Simulation summary

At the r²SCAN level, an Sn atom inserted into amorphous La2O3 (for q = +1, averaged over cells with only the lowest-energy site of each counted) (remark: this method missed its lab check; a learned potential made the glass; charge or spin leaves the guest in some cells) shows a d_NN of Sn of 2.07 Å. According to RPBE//r2SCAN+rVV10, the reaction Cu(NMe2)* + Cl* + HNMe2(g) → Cu(NMe2)2* + HCl(g) at a top Cu atom (originally bonded to 4 Cl) on (001) CuCl2 (surface unit cell of 1.67 nm²) (remark: not checked against measurements; a lower magnetic state may exist; a state may be metastable; another spin state is close in energy; its electronic state is in doubt) has a reaction energy of the ligand's uptake of 1.23 eV. At the rev-vdW-DF2 level, the band of the Si-O stretch of OH bonded to Si (the lower in wavenumber of 2 such; 3 modes per cell) at the reacting site before the step O-H* + HfCl4 → O-HfCl3* + HCl on α-quartz SiO2(10-10) with 7.6 vicinal silanols per nm² (1.3 nm² cell) (remark: such values missed their lab check in r2SCAN+rVV10) shows an intensity-weighted average harmonic wavenumber of 878 cm⁻¹. At the HSE06+D3(BJ) level, the oxygen interstitial (O_i) in the vicinity of the monolayer MoS2/a-HfO2 interface (inside the amorphous HfO2 film, 3.7 Å off interface 2, +1 state bonded to 1 hafnium and 1 oxygen, -2 state bonded to 3 hafnium) (remark: one site in one model; a metastable level; the defect moves or rebonds away from this site; not converged with the cell's size; its depth differs with its charge; this method missed its lab check; includes rebonding) shows a ΔQ = (Σ m_i ΔR_i²)^½ between charge states 0 and -1 of 23.8 amu^½ Å. According to r2SCAN ΔSCF on HSE06 geometries, an O atom (bonded to 2 Si at 1.61 Å with an angle of 158°; 2.6 Å from the defect's centre; 2.7 Å into the amorphous SiO2 from the interface) at interstitial H (charge -1; 3.1 Å into the amorphous SiO2 from the interface) in a stack of monoclinic HfO2(001) on amorphous SiO2 (remark: atoms' shifts narrowly missed their lab check; one small model of the interface) has an O 1s chemical shift relative to the same atom in the absence of the defect of -0.24 eV. At the HSE06 + transition-state theory with r2SCAN prefactors level, oxygen interstitial defect in amorphous In-Ga-Zn oxide of metal composition In:Ga:Zn = 2:1:2 (mean value over the sites) (remark: a learned potential made the glass; not checked against measurements; it may sooner change its charge at most sites; a lower hop is often missed) shows a log10(rate/s⁻¹) of O-O bond migration to a new O pair, lowest barrier, q = 0, T = 100 °C of -5.8, a log10(rate/s⁻¹) of O-O bond migration to a new O pair, lowest barrier, q = 0, T = 250 °C of -0.4 and a log10(rate/s⁻¹) of O-O bond migration to a new O pair, lowest barrier, q = 0, T = 400 °C of 2.6. At the BEEF-vdW on rev-vdW-DF2 geometries level, an ordered monolayer of the amine C4H11N (R-NH2 → RNH2*, R = butyl) on bare α-Al2O3(1-102) (remark: not checked against measurements; a small difference, which magnifies errors) shows a reaction energy per additional molecule as coverage goes from 2.74 to 4.11 nm⁻² (negative if favourable) of -1.5 eV. According to DD-PBE0 on HSE06 geometries, Y on Al's site next to interstitial N in wurtzite AlN [P63mc] (charge 0, spin 1/2, about Cs symmetry, nucleus: Al with 4 N at 1.90 to 1.92 Å, 2.96 Å from the atom with the most spin) has a ²⁷Al C_Q of 2.18 MHz and a site spin magnetisation (Voronoi-cell integration) of -0.002 electrons. According to harmonic transition-state theory on r2SCAN+rVV10//rev-vdW-DF2, the reaction Si3H8* → SiH3SiH2SiH2* + H* on Ni-terminated δ-Ni2Si(100) (axes b < a < c) precovered with 2.9 CH2CHCH2 per nm² (1.05 nm² cell) (remark: the same calculation in rev-vdW-DF2 missed its lab check on clean surfaces' barriers; the layer rearranges into a higher form than its reference, and a lower one may exist) has a log10 γ (reaction probability per gas-phase collision with the surface, no blocking by the layer, 300 °C) of 0.0. At the r²SCAN level, H interstitial close to the Si(001)/HfSiO4 interface (0.1 Å into the Si from interface 2, the lower (001) face of Si against HfSiO4, bonded to 1 O at charge +1, bonded to 1 Si at charge -1) (remark: one site in one model; its rebonding leaves an atom further out short of a bond; the same calculation in HSE06 missed its lab check) shows a thermodynamic transition level ε(+1/-1) relative to the Si valence band maximum of 0.47 eV. According to RPBE on rescaled r2SCAN geometries, N bound to the Co vacancy in Co1 Si1 [No. 198] (N coordination: 3 Si + 1 Co, vacancy E_f included, N ref.: NH3 with H2 evolved, Co ref.: pure element) (remark: not checked against measurements) has a solution energy without ZPE correction of 4.56 eV and a zero-point-corrected dissolution energy (zero-point term from r²SCAN) of 4.16 eV. According to HSE06, a nitrogen atom occupying a phosphorus lattice site complexed with a gallium vacancy (N_{P}–V_{Ga}) in cubic GaP (charge -1, spin 1, about C3v symmetry, nucleus: P with 4 Ga at 2.36 to 2.37 Å, 3.92 Å from the atom with the most spin, mean of 3 alike) (remark: the isotropic part lacks core polarization) has an isotropic component of the phosphorus-31 hyperfine tensor of 10.9 MHz and an axial hyperfine parameter b of phosphorus-31 (with A∥ = a + 2b) of 6.14 MHz. At the HSE06 ΔSCF on r2SCAN+rVV10 geometries level, a surface Ti atom (bonded to 6 O; 1.5 Å below the adsorbate-free surface's top heavy atom) beside intact adsorbed Hf(OMe)4 on hydroxylated anatase TiO2 (001) facet with 4.7 singly coordinated OH groups per nm² (at a coverage of 0.78/nm²) (remark: its lab check passed, but had no case like this; the real surface's full reconstruction is left out; its calibration, in a metal, may not carry over; less sure for a transition metal in a compound) shows an E_B(Ti 2p3/2) (adsorbate-free surface E_vac = 0, calibrated to one experimental line) of 463.74 eV. According to harmonic transition-state theory on optB88-vdW//rev-vdW-DF2, the reaction Ru(PhEt)(chd)* → Ru(chd)* + PhEt* on Ru(10-15) precovered with 11.8 H per nm² (1.69 nm² cell, PhEt: ethylbenzene, chd: 1,3-cyclohexadiene) (remark: the same calculation in rev-vdW-DF2 missed its lab check on clean surfaces' barriers; an adsorbate's ring lies on the surface, and has nearly left its metal; the barrier may be too high, as the path starts above the reactants' lowest state; may be too fast, as any rise to the separated fragments isn't counted) has a lg(k_fwd/s⁻¹) at 200 °C of 8.8, a lg(k_fwd/s⁻¹) at 300 °C of 9.6 and a lg(k_fwd/s⁻¹) at 400 °C of 10.1. At the RPBE on r2SCAN geometries level, vanadium in place of an zirconium atom in amorphous Cu50Zr50 (averaged over the different sites) (remark: not checked against measurements; a learned potential made the glass; only 1 site gave a value) shows an E_sub (vs. bulk V and bulk Zr) of 0.76 eV. According to r²SCAN, a beryllium atom occupying a gallium lattice site complexed with a sulfur atom occupying an arsenic lattice site (Be_{Ga}–S_{As}) in CuAu-I ordered In0.5Ga0.5As (In and Ga in alternate (001) planes (the real alloy is mostly random), charge 0, atom: In with 3 As at 2.61 to 2.63 Å and 1 S at 2.64 Å, 2.6 Å from the defect) has an In Bader charge q (ground state) of 0.79 e and a change in In Bader charge relative to the perfect crystal of 0.08 e. According to HISS, a magnesium atom occupying a silicon lattice site complexed with a silicon vacancy (Mg_{Si}–V_{Si}) in 4H-SiC [No. 186] (both on k sites of Si, spin moment 0 μB in charge state 0 and 1 μB in charge state -1, metastable in charge state 0) (remark: the same atoms are lower as another defect; may be a broken-symmetry spin state; such values missed their lab check) has a vertical transition energy for radiative electron capture, initial charge state 0 of 2.30 eV, a vertical photoionisation energy for electron release from charge state -1 of 3.24 eV, a vertical emission energy for radiative hole capture at charge state -1 of 0.44 eV and a vertical photoionization energy for hole emission from charge state 0 of 1.38 eV. According to TASK, Al_Ga near the a-Al2O3/a-InGa3Zn2O8 interface (at a depth of 2.1 Å in amorphous InGa3Zn2O8 from interface 1, 4-fold coordinated by O) (remark: one site in one model; shallow levels aren't counted) has a lowest-formation-energy charge state across the whole amorphous InGa3Zn2O8 band gap of 0.00 e. At the LAK on r2SCAN geometries level, an O atom (bonded to 2 Ga and 1 Zn; 4.00 Å from the defect) at an O vacancy (charge 0; the missing O was bonded to 2 Ga and 1 Zn; nearest metals Ga at 1.5 Å, Ga at 1.6 Å, Zn at 2.2 Å, Zn at 3.6 Å and Zn at 3.6 Å) in amorphous phase of In-Ga-Zn-O with 1:4:1 cation stoichiometry (remark: such values missed their lab check; a learned potential made the glass) shows a ¹⁷O quadrupole coupling constant (C_Q) of 5.32 MHz. According to HSE06 on r2SCAN geometries, an In atom (neighbours O at 2.06, 2.09, 2.10, 2.12 and 2.18 Å; nearest metal In at 3.19 Å; 2.17 Å from the defect) at an O vacancy with one H 2.9 Å away (charge 0; as H on metal; the missing O was bonded to 2 In, 1 Ga and 1 Zn; the metals nearest to the vacant site are Ga at 1.6 Å, In at 2.2 Å, In at 2.3 Å, Zn at 2.4 Å and Ga at 3.2 Å) in amorphous phase of In-Ga-Zn-O with 3:1:1 cation stoichiometry (remark: not checked against measurements; a learned potential made the glass; the structure isn't a minimum in HSE06; it may ionize in a larger cell; this method's Ga and In couplings were 30 to 70% too small in two measured radicals; the isotropic part lacks core polarization; this form is never the stable one in HSE06) has an A_iso(¹¹⁵In) of 83.6 MHz, a principal value of A(¹¹⁵In) with the smallest magnitude of 75.8 MHz, a ¹¹⁵In A-tensor principal value (middle by absolute value) of 77.7 MHz and a ¹¹⁵In hyperfine interaction along the principal axis of strongest coupling of 97.2 MHz. At the PBEsol on r2SCAN geometries level, an antimony atom occupying a boron lattice site (Sb_{B}) in B2 Nb1 [No. 191] (remark: not checked against measurements) shows a Sb impurity formation energy, referenced to bulk Sb and bulk B of 9.50 eV. At the r²SCAN level, V at the Σ9 (114)[1-10] symmetric tilt grain boundary in bcc Mo (one solute atom per 0.84 nm²) (remark: not checked against measurements) shows a segregation energy to the free surface, referenced to a substitutional solute in bulk Mo, most favourable site on either fracture surface (negative favours segregation) of 0.00 eV. At the HSE06 (relaxed in HSE06) level, oxygen interstitial defect in amorphous In-Ga-Zn oxide of metal composition In:Ga:Zn = 4:1:1 (at a site where it rests at charge 0 as a peroxide ion, with O bonded to Zn at 2.08 Å, In at 2.16 Å, and O bonded to In at 2.18 Å, In at 2.31 Å, Zn at 2.36 Å) (remark: a learned potential made the glass; not checked against measurements, and a related check on crystals missed; one site in one model) shows a correlation energy U of -1.02 eV. At the rev-vdW-DF2 level, an ordered monolayer of the phosphonic acid C11H23O3P (R-PO(OH)2 → RPO3H* + ½ H2, R = undec-10-enyl) on bare W(110) (remark: this kind of calculation missed its lab check) shows a packing density with the lowest energy per molecule among 3.54, 4.04 and 4.72 of 4.72 molecules/nm².